Calculated properties

Q: What does PBEsol give for Pd2Co6SiGe3 in #156 (lattice parameters set to Co6Ni2SiGe3 values)?
A: The mean distance to the nearest neighbour is 2.302 Å and the mean distance from the Pd site to its first shell of neighbours is 2.610 Å.

Task: estimate the r²SCAN+rVV10 result for Y4SnS7 in #164 (lattice parameters set to SnBi4S7 values).
Answer: mean distance to the nearest neighbour 2.722 Å and mean distance from the Y site to its 6 nearest neighbours 2.779 Å

Q: What does r²SCAN+rVV10 give for MoV2S4Se2 in #187 (lattice parameters set to W2MoS4Se2 values)?
A: The mean distance to the nearest neighbour is 2.418 Å and the mean distance from the V site to its 6 nearest neighbours is 2.370 Å.

Task: estimate the HSE06+D3 result for C2H3P in #36 (lattice parameters set to C2H3As values).
Answer: mean distance to the nearest neighbour 1.227 Å and mean distance from the P site to its first shell of neighbours 1.538 Å

Q: What does PBEsol give for SnAsSe2 in #11 (lattice parameters set to SnSbSe2 values)?
A: The mean distance to the nearest neighbour is 2.548 Å and the mean distance from the As site to its 8 nearest neighbours is 3.078 Å.

Q: What does PBEsol give for VB in #62 (lattice parameters set to MnB values)?
A: The mean distance to the nearest neighbour is 1.955 Å and the mean distance from the V site to its 7 nearest neighbours is 2.157 Å.

Q: What does HSE06+D3 give for 3R-MoS2 ([1-100], [0001] shear strain component = +4.5%)?
A: The mean distance to the nearest neighbour is 2.379 Å, the shortest distance from Mo to its first shell of neighbours is 2.378 Å and the longest distance from Mo to its first shell of neighbours is 2.383 Å.

Task: estimate the r²SCAN result for AgGaS2 in I-42d (on the lattice of AgGaSe2).
Answer: mean distance to the nearest neighbour 2.457 Å and mean distance from the S site to its 4 nearest neighbours 2.542 Å

Q: What does r²SCAN give for Ga2Al2NSb3 in P3m1 (on the lattice of Ga2Al2NAs3)?
A: The mean distance to the nearest neighbour is 2.256 Å and the mean distance from the Sb site to its 4 nearest neighbours is 2.435 Å.

Task: estimate the PBEsol result for Fe2BaAs4O14 in #15 (lattice parameters set to BaFe2P4O14 values).
Answer: mean distance to the nearest neighbour 1.758 Å and mean distance from the As site to its 4 nearest neighbours 1.699 Å

Q: What does r²SCAN+D3(BJ) give for Zr2HfS3Se3 in #8 (+1.6% biaxial strain in (001), no Poisson relaxation)?
A: The mean distance to the nearest neighbour is 2.601 Å, the shortest distance from Zr to its first shell of neighbours is 2.572 Å and the longest distance from Zr to its first shell of neighbours is 2.707 Å.

Task: estimate the r²SCAN result for MgBe4Te5 in #119 (lattice parameters set to Be4CdTe5 values).
Answer: mean distance to the nearest neighbour 2.505 Å and mean distance from the Mg site to its 4 nearest neighbours 2.753 Å

Task: estimate the r²SCAN result for NiSi in #59 ([010], [100] shear strain component = +3.6%).
Answer: mean distance to the nearest neighbour 2.333 Å, shortest distance from Si to its first shell of neighbours 2.333 Å and longest distance from Si to its first shell of neighbours 2.410 Å

Q: What does r²SCAN give for AlPt4CoRu2 in #123 (lattice parameters set to Ru2CoPt4Cu values)?
A: The mean distance to the nearest neighbour is 2.705 Å and the mean distance from the Al site to its 12 nearest neighbours is 2.722 Å.

Task: estimate the r²SCAN result for ordered ScTe0.5S0.5 in #160 (+2% biaxial strain in (10-10), no Poisson relaxation).
Answer: mean distance to the nearest neighbour 2.701 Å, shortest distance from Te to its first shell of neighbours 2.978 Å and longest distance from Te to its first shell of neighbours 3.031 Å

Task: estimate the r²SCAN result for In2Mn in #123.
Answer: mean distance to the nearest neighbour 2.817 Å, lattice constant a 4.759 Å, lattice constant c 3.014 Å and mean distance from the In site to its 6 nearest neighbours 2.882 Å

Q: What does r²SCAN give for Al5Pd3 in #47 (lattice parameters set to Ag3Al5 values)?
A: The mean distance to the nearest neighbour is 2.752 Å and the mean distance from the Pd site to its 12 nearest neighbours is 2.877 Å.

Q: What does r²SCAN give for Al6Pd2Ni2Ca in #38 (lattice parameters set to CaNi2Pd2Ga6 values)?
A: The mean distance to the nearest neighbour is 2.538 Å and the mean distance from the Al site to its first shell of neighbours is 2.755 Å.

Task: estimate the r²SCAN result for Hf2NiCu3AlGa in P3m1 (+2.25% biaxial strain in the (0001) plane, other dimensions held).
Answer: mean distance to the nearest neighbour 2.550 Å, shortest distance from Ga to its first shell of neighbours 2.507 Å and longest distance from Ga to its first shell of neighbours 2.575 Å

Task: estimate the PBEsol result for L10 FeNi in #123 ([001], [100] shear strain component = +3.38%).
Answer: mean distance to the nearest neighbour 2.453 Å, shortest distance from Ni to its first shell of neighbours 2.453 Å and longest distance from Ni to its first shell of neighbours 2.513 Å

Task: estimate the PBEsol result for MnV3Zn2O8 in #166 (+1.5% biaxial strain in (0001), no Poisson relaxation).
Answer: mean distance to the nearest neighbour 1.992 Å, shortest distance from V to its first shell of neighbours 2.007 Å and longest distance from V to its first shell of neighbours 2.031 Å

Task: estimate the r²SCAN result for a 2D slab of ReWSe4.
Answer: mean distance to the nearest neighbour 2.514 Å, height between the outermost atoms 3.539 Å, lattice constant a 3.253 Å, lattice constant b 5.801 Å and mean distance from the W site to its 6 nearest neighbours 2.554 Å

Q: What does HSE06 give for SnZnAsP in #24 (uniaxial ε_[100] = +3.6%, ε⊥ = 0)?
A: The mean distance to the nearest neighbour is 2.487 Å, the shortest distance from P to its first shell of neighbours is 2.440 Å and the longest distance from P to its first shell of neighbours is 2.558 Å.

Q: What does r²SCAN give for ScP in #225 (lattice parameters set to GaP values)?
A: The mean distance to the nearest neighbour is 2.557 Å and the mean distance from the Sc site to its 6 nearest neighbours is 2.557 Å.